DFT results

| Formula | Symmetry | Functional | Result |
|---|---|---|---|
| LiAlCr4S8 | F-43m, No. 216 | r2SCAN+SOC | Cr orbital moment for magnetization along the c axis -0.016 μ_B |
| MnPt2Te6 | C2/m, No. 12 | r2SCAN+SOC | Mn orbital moment for magnetization along [−0.53 0 1] 0.056 μ_B; Pt orbital moment for magnetization along [−0.53 0 1] 0.005 μ_B; Pt orbital magnetic moment (spin quantization axis along b) -0.001 μ_B |
| MnTh2N3 | Immm | r2SCAN+SOC | Mn orbital moment for magnetization along the c axis 0.028 μ_B |
| Fe3Ge2 | R-3m, No. 166 | r2SCAN+SOC | Fe orbital moment for magnetization along the c axis 0.054 μ_B; local orbital moment on Fe for spin quantisation along the a axis 0.052 μ_B |
| Cr2FeRh9 | P4/mmm | r2SCAN+SOC | Cr orbital moment for magnetization along the c axis 0.008 μ_B; Fe orbital moment for magnetization along the c axis 0.061 μ_B; local orbital moment on Cr for spin quantisation along the a axis 0.004 μ_B; local orbital moment on Fe for spin quantisation along the a axis 0.063 μ_B |
| ScMnCu4Al2 | P4/mmm | r2SCAN+SOC | Mn orbital moment for magnetization along the c axis 0.006 μ_B; local orbital moment on Mn for spin quantisation along the a axis 0.006 μ_B |
| Sr2MnGaO5 | Fmmm, No. 69 | r2SCAN+SOC | Mn orbital magnetic moment (spin quantization axis along b) -0.002 μ_B |
| K3GdAs2S8 | C2/c, No. 15 | r2SCAN+SOC | Gd orbital moment for magnetization along [1 0 0.82] 0.017 μ_B; Gd orbital moment for magnetization along [−0.30 0 1] 0.016 μ_B |